Computed values

Formula, Symmetry, System, Functional, Remark, Result, measured
K2Na2SeTe, No. 99, -, PET-MAD-S 1.6 (machine-learned potential), -, elastic constant C44 11.19 GPa; Poisson's ratio (Hill average) 0.251; longitudinal speed of sound in a polycrystal 3.573 km/s; transverse speed of sound in a polycrystal 2.061 km/s; elastic Debye temperature 215.5 K, -
BiNaSe2, No. 166, -, PET-OMat-S (machine-learned potential), without LO-TO splitting, highest zone-center phonon frequency 160 cm⁻¹, -
Hg4S2Te3Zn, No. 160, -, Stillinger-Weber (force field), -, shear modulus (Hill average) 16.91 GPa; Young's modulus (Hill average) 45.70 GPa; elastic constant C11 71.36 GPa; elastic constant C12 38.72 GPa; elastic constant C13 38.99 GPa; elastic constant C33 85.26 GPa, -
yttrium oxyorthogermanate (Y2GeO5), No. 36, with the lattice vectors of Bi2GeO5, DFT (PBEsol), -, lowest optical phonon at the zone centre (negative if imaginary) 54.81 cm⁻¹; mean electronic relative permittivity 3.905; long-wavelength refractive index (mean over directions) 1.976, unstrained Y2GeO5 (phase not stated): refractive index = 1.848